First-principles data

Within GFN1-xTB (tight binding), ordered Sn0.25Si0.25Ge0.5 [Cm] (under biaxial strain of -1% in the (001) plane) is found to have a volume of 25 Å³ per atom.